{"compound": "bare cubic TaN(100), distorted", "system": "surface Ta atom (bonded to 5 N, and to Si of the adsorbate; 0.5 Å below the adsorbate-free surface's top heavy atom; one of 2 alike) beside reacted Si2H6 (split into 2 × SiH3 (on Ta)), coverage 0.65 per nm²", "method": "r2SCAN ΔSCF on r2SCAN+rVV10 geometries", "remark": "its lab check passed, but had no case like this; the thin slab distorts; the surface is metastable, as it has a lower form; the slab is probably too thin, so it may be 0.4 eV off; other products may be lower", "ΔE_B(Ta 4f7/2) relative to the substrate line [eV]": -0.42, "initial-state component of the Ta 4f7/2 binding energy shift with respect to the substrate line [eV]": -0.57, "final-state term of ΔE_B(Ta 4f7/2) relative to the substrate peak [eV]": 0.15}